DFT results

| compound | case | functional | remark | result |
|---|---|---|---|---|
| O atom in an interstitial position near the boundary between orthorhombic Hf0.5Zr0.5O2(100) and amorphous SiO2 | 1.2 Å into the amorphous SiO2 from interface 1, bonded to 1 O + 1 Si at charge +2, bonded to 1 Hf + 1 Si at charge -2, Fermi level at the VBM of orthorhombic Hf0.5Zr0.5O2, against O2 molecules | r2SCAN | one site in one model; includes a wider rearrangement of the stack; the defect moves or rebonds away from this site; not checked against measurements | formation energy (charge +2) 0.03 eV |
| interstitial H near the interface of Si3N4 on the polar faces of GaN | 4.7 Å into the amorphous Si3N4 from interface 2, the N face, (000-1), of GaN against Si3N4, bonded to 1 N at charge +1, bonded to 1 Si at charge -1, Fermi level at the VBM of GaN, against H2 molecules | HSE06 | one site in one model; not checked against measurements | formation energy (charge +1) -3.04 eV; formation energy (charge -1) 3.25 eV |
| CH3CH2CH_ads on rhodium (100) | - | optB88-vdW//rev-vdW-DF2 | the same calculation in rev-vdW-DF2 missed its lab check | formation energy (against CH4(g) and H2(g)) 1.62 eV |
| O interstitial near the amorphous ZrO2/amorphous Al2O3 interface | interface 1, 2.7 Å into a-ZrO2, bonds to 1 Al + 1 O (q = +2) and to 3 Al (q = -2), Fermi energy at the top of the a-ZrO2 valence band, relative to O2 molecules | HISS | one site in one model; includes a wider rearrangement of the stack; not converged with the cell's size; its depth differs with its charge; not checked against measurements | formation energy (charge -1) 3.70 eV; formation energy (charge -2) 5.47 eV |
| near-interfacial interstitial C in a stack of nitrided SiO2 on the polar faces of 4H-SiC | 1.2 Å into the amorphous SiO2 from interface 1, the Si face, (0001), of 4H-SiC against nitrided SiO2, bonded to 1 C + 1 H at charge +2, bonded to 1 C + 1 H + 2 Si at charge -2, Fermi level at the VBM of 4H-SiC, against graphite | HSE06 | one site in one model; the defect moves or rebonds away from this site; not converged with the cell's size; not checked against measurements | formation energy (charge +2) -0.89 eV |
| oxygen vacancy (V_O) in the vicinity of the SiO2/Si(110) interface | 2.4 Å into a-SiO2 from interface 1, 2 Si neighbors, EF = E_VBM(Si), O2 molecule reference | r2SCAN | one site in one model; not converged with the cell's size; not checked against measurements | formation energy (charge +2) 8.11 eV |
| C_Hf near the a-HfO2/a-InGaZn4O7 interface | 1.2 Å into the amorphous HfO2 from interface 1, at a site bonded to 5 O, Fermi level at the VBM of amorphous InGaZn4O7, against graphite and hcp Hf | HISS | one site in one model; includes a wider rearrangement of the stack; a hybrid's energy for a metal is a doubtful reference; not checked against measurements | formation energy (charge +2) 2.93 eV; formation energy (charge +1) 5.69 eV |
| CHCCH on Hf/N-terminated HfN(100) | - | RPBE//rev-vdW-DF2 | the same calculation in rev-vdW-DF2 missed its lab check | formation energy (against CH4(g) and H2(g)) 4.52 eV |
| Al(CH3)2 on Al/Ir-terminated IrAl(110) with 3.9 preadsorbed Al atoms/nm² | surface cell area 1.02 nm² | r2SCAN+rVV10//rev-vdW-DF2 | the same calculation in rev-vdW-DF2 missed its lab check on clean surfaces | formation energy (against Al(s), CH4(g) and H2(g)) -0.34 eV; change in adsorption energy from the clean surface (positive if weaker) 0.30 eV |
| SiH2I/C54-TiSi2(111) (Si termination, CH3CH(CH3)O precoverage 4.4 nm⁻²) | surface cell area 1.36 nm² | rev-vdW-DF2 | this method missed its lab check on clean surfaces; the surface itself rearranges; the layer rearranges into a higher form than its reference, and a lower one may exist; the layer has a lower arrangement that the search missed; the search may have missed a lower arrangement of the layer | formation energy (against SiH4(g), HI(g) and H2(g)) -0.59 eV; change in adsorption energy from the clean surface (positive if weaker) 0.90 eV |
| interstitial H in amorphous In2O3 (in cells of 150 atoms) | mean over sites, Fermi level at the conduction band minimum, against ½H2 | HSE06 | a learned potential made the glass; not checked against measurements | formation energy (charge +1) -1.35 eV; formation energy (charge -1, counting only the hydride at -1) 1.79 eV |
| substitutional fluorine impurity (F_O) in amorphous In-Ga-Zn-O of composition In:Ga:Zn = 10:1:1 | site: O, original bonds: In 2.09/2.15/2.26/2.42 Å, Fermi level: CBM, reference states: ½F2 and ½O2 | HISS | a learned potential made the glass; not checked against measurements; one site in one model; the ion has left its site, so it's more like an interstitial near a neutral vacancy | formation energy (charge -1) 0.38 eV |
| B interstitial near the amorphous Al2O3/amorphous InGa3Zn2O8 interface | 1.4 Å into the amorphous InGa3Zn2O8 from interface 2, bonded to 4 O at charge +3, bonded to 1 Ga + 2 O at charge +1, Fermi level at the VBM of amorphous InGa3Zn2O8, against α-rhombohedral B | HISS | one site in one model; includes a wider rearrangement of the stack; the defect moves or rebonds away from this site; not checked against measurements | formation energy (charge +1) -4.41 eV |
| H/RhAl(110) (Al/Rh termination, Cl precoverage 6.9 nm⁻²) | surface cell area 1.01 nm² | RPBE//rev-vdW-DF2 | the same calculation in rev-vdW-DF2 missed its lab check on clean surfaces | formation energy (against H2(g)) -0.18 eV; change in adsorption energy from the clean surface (positive if weaker) 0.18 eV |
| a Ga vacancy near the interface of Al2O3 on As-terminated In0.5Ga0.5As(001) | 5.4 Å into the In0.5Ga0.5As from interface 1, the upper As-terminated (001) face of In0.5Ga0.5As against Al2O3, at a site bonded to 4 As, Fermi level at the VBM of In0.5Ga0.5As, against α-Ga | HISS | one site in one model; the defect moves or rebonds away from this site; not converged with the cell's size; a hybrid's energy for a metal is a doubtful reference; not checked against measurements | formation energy (charge 0) 3.60 eV |
| OH adsorbed on Ir(111) precovered with 5.8 CH3C per nm² | 1.03 nm² cell | optB88-vdW//rev-vdW-DF2 | the same calculation in rev-vdW-DF2 missed its lab check on clean surfaces | formation energy (against H2O(g) and H2(g)) 0.17 eV; change in adsorption energy from the clean surface (positive if weaker) -0.01 eV |